DFT results

| Formula | Space group | Case | Theory | Remark | Result |
|---|---|---|---|---|---|
| In₆NP₄As | P3m1, no. 156 | neutral P monovacancy (site 1 of 4), 36-atom simulation cell | r²SCAN+D3(BJ)-ATM | doubtful | net spin moment of the cell 0.269 μB; largest spin moment on one atom 0.029 μB |
| NaBiZr₂O₆ | R3, no. 146 | Pb at the Bi position, 1 out of 4 | r²SCAN+rVV10 | - | net spin moment of the cell 1 μB; largest spin moment on one atom 0.178 μB |
| TiNi9Zn2 | P4/mmm | neutral Zn vacancy, 48-atom cell | r²SCAN+rVV10 | doubtful | net spin moment of the cell 12.63 μB |
| K₂BaCr₂O₈ | R-3m, no. 166 | vanadium at the Cr position, 1 out of 4 | TM | - | net spin moment of the cell 1 μB; largest spin moment on one atom 0.276 μB |
| SrBi₂O₆ | P-31m, no. 162 | Ru at the Bi position, x_Ru = 6.25% | PBEsol | - | net spin moment of the cell 3 μB; largest spin moment on one atom 1.402 μB |
| cotunnite HfO₂ | Pnma, no. 62 | Au at the Hf position, 1 out of 8 | SOGGA11 | - | net spin moment of the cell 1.004 μB; largest spin moment on one atom 0.308 μB |
| Ba2Mg2Sb2O | P63/mmc | neutral Mg vacancy, 42-atom cell | TASK | doubtful: the moment doesn't fit the electron count, so bands are partly filled on this k-mesh | net spin moment of the cell 1.343 μB; largest spin moment on one atom 0.155 μB |
| lithium niobate-type ZnGeO₃ | - | Ag at the Ge position, 1 out of 8 | r²SCAN | - | net spin moment of the cell 0.999 μB; largest spin moment on one atom 0.389 μB |